Within r²SCAN+rVV10, the reaction [C3H3N2]* + Ru(tmm)(CO)3 → [C3H3N2]Ru(tmm)(CO)2* + CO (Ru(tmm)(CO)3 = tricarbonyl(trimethylenemethane)ruthenium) at a full inhibitor layer of imidazole (bound by imidazole → C3H3N2* + ½ H2; 3.9 per nm²), less one molecule per cell, on clean (100)-oriented TiN surface (simulation cell cross-section 1.78 nm²) (remark: not checked against measurements) is found to have a reaction energy with the products still adsorbed, referenced to the separated reactants of -0.48 eV and a ΔE_r for non-interacting reactants going to non-interacting products of -0.66 eV.

Bis(acetylacetonato)dioxomolybdenum adsorbed on a full inhibitor layer of acetic acid (bound by AcOH → C2H3O2* + ½ H2; 7.4 per nm²), less one molecule per cell, on bare W(110) surface (1.48 nm² surface unit cell, gas-phase pressure of 10 Pa) was studied in transition-state theory on r²SCAN+rVV10 (remark: not checked against measurements; with estimated vibrations), where its base-10 logarithm of the equilibrium fractional coverage of the intact adsorbate at 250 °C, without reactions equals -8.0.

Within transition-state theory on r²SCAN+rVV10, the reaction C6H15Si* + H2 → C6H16Si + H* at a full inhibitor layer of butyl(dimethylamino)dimethylsilane (bound by SiMe2(nBu)(NMe2) + H* → SiC6H15* + C2H7N; 2.1 per nm²) on amorphous SiO2 with 4.1 OH per nm² (1.45 nm² cell, gas at 10 Pa) (remark: this method missed its lab check on layers' densities and losses; one patch of a glass that a learned potential made; the slab has a lower form) is found to have a log₁₀ of the net reaction rate per surface site (s⁻¹) at 150 °C, side reactions ignored of -28.4, a log₁₀ of the net reaction rate per surface site (s⁻¹) at 250 °C, side reactions ignored of -22.5, a log₁₀ of the net reaction rate per surface site (s⁻¹) at 350 °C, side reactions ignored of -18.6 and a log₁₀ of the net reaction rate per surface site (s⁻¹) at 450 °C, side reactions ignored of -15.7.

Within ωB97M-V//r²SCAN+rVV10, the reaction ZnEt2 → ZnEt* + Et* (ZnEt2 = diethylzinc) on amorphous Al2O3 with 7.2 OH per nm² (1.11 nm² cell) (remark: r2SCAN+rVV10 missed its lab check on barriers; an approximate top, which may be no true saddle; one patch of a glass that a learned potential made; other bonds change too; the slab has a lower form) is found to have an activation barrier from the adsorbed state of 1.09 eV and an E_TS relative to the separated reactants of -0.07 eV.

The reaction MoF6 → MoF5* + F* on NiSi(010) without adsorbates, in the Pnma convention that takes b as the shortest axis (simulation cell cross-section 1.13 nm²) was studied in optB88-vdW//r²SCAN+rVV10 (remark: not checked against measurements; the slab has a lower form), where its reaction energy with the products still adsorbed, referenced to the separated reactants equals -2.49 eV.

Within r²SCAN+rVV10, the reaction Ru(chd)(CO)2* + H2 → Ru(chd)(CO)2(H2) (which leaves the surface) on AlN(0001), with NH2 on three in four of the top Al atoms and NH3 on the rest, carrying the product of Ru(chd)(CO)3 → Ru(chd)(CO)2* + CO (1.00 nm² cell) (remark: the polar slab has an unscreened field; the surface rearranged as it relaxed) is found to have a d_TS(Ru–H) of the bond formed in the reaction of 2.55 Å, a Ru–N separation at the saddle point for the bond that breaks of 2.44 Å, a TS imaginary frequency (lower bound) of 103 cm^-1 and a zero-point energy of the transition state less that of the separated reactants of 0.04 eV.

Within transition-state theory on HSE06-D3(BJ)//r²SCAN+rVV10, the reaction O-H* + GaMe3 → O-GaMe2* + CH4 (GaMe3 = trimethylgallium) at a full inhibitor layer of (dimethylamino)trimethylsilane (bound by SiMe3(NMe2) + H* → SiC3H9* + C2H7N; 2.5 per nm²) on a-HfO₂ with an OH site density of 6.7 sites/nm² (1.19 nm² surface unit cell, gas-phase pressure of 10 Pa) (remark: not checked against measurements; one patch of a glass that a learned potential made; with estimated vibrations) is found to have a log₁₀ of the net reaction rate per surface site (s⁻¹) at 150 °C, side reactions ignored of -1.0, a log₁₀ of the net reaction rate per surface site (s⁻¹) at 250 °C, side reactions ignored of -1.4 and a log₁₀ of the net reaction rate per surface site (s⁻¹) at 350 °C, side reactions ignored of -1.7.

Within transition-state theory on optB88-vdW//r²SCAN+rVV10, HfCl4 adsorbed on a full inhibitor layer of benzenethiol (bound by PhSH → C6H5S* + ½ H2; 1.9 per nm²), less one molecule per cell, on bare Ru(0001) (1.57 nm² cell, gas at 10 Pa) (remark: not checked against measurements; with estimated vibrations) is found to have a base-10 logarithm of the equilibrium fractional coverage of the intact adsorbate at 250 °C, without reactions of 0.0.